zircon (ZrSiO4) was studied in DFT (PBE), where its static dielectric constant equals 13.5. As measured, ZrSiO4 (I41/amd) has a static permittivity of 12 (zircon, 293 K).
ordered Hf0.5Zr0.5NbO4 in Pm, no. 6 was studied in DFT (PBE), where its average Nb-site bond length (5 nearest neighbors) equals 2.100 Å.
Within MACE-MPA-0 (machine-learned potential), ordered K0.5Li0.5TaO3 in Pmm2, no. 25 (uniaxial strain ∥ [010]: +1.6%) is found to have an average volume per atom of 13.1 Å³/atom.
An isolated sheet of molybdenum(IV) sulfide (MoS2) (in-plane strain: +4%, biaxial) was studied in DFT (PBE), where its energy relative to the unstrained structure equals 43.90 meV per atom and its mean in-plane 2D stress (positive = tensile) equals 5.649 N/m.
ordered Si0.5Ge0.5 in I2_12_12_1, no. 24 was studied in HSE06@PBE, where its theoretical E_gap equals 0.96 eV. In experiments on Si0.5Ge0.5 (alloy, amorphous), the optical gap is 1.43 eV (film, hydrogenated a-Si,Ge:H, about 50 at.% Ge, magnetron sputtered, Tauc plot).
Within optB88-vdW, Hf5S6Se4 in P-3m1 (P-3m1 order with 20% unlike pairs) (remark: doubtful: it includes the strain energy of another functional's geometry) is found to have a configurational energy (P3m1 ordering taken as zero) of -0.067 meV per atom.
Within DFT (PBEsol), ordered In0.875Ga0.125As0.75Sb0.25 in Pm, no. 6 ((100) biaxial strain, ε = +1.6%) is found to have a maximum first-shell bond length around arsenic of 2.686 Å and a lattice strain perpendicular to the (100) planes of -1.213 %.
Within rSCAN, Co2NiRu in P4/mmm, no. 123 (at p = 6 GPa) is found to have an electronic DOS in a window of about ±0.2 eV centered on the Fermi energy of 0.980 states/eV per atom, a spin polarization P close to the Fermi level of -50.11 % and a largest on-site spin moment of 2.048 μB.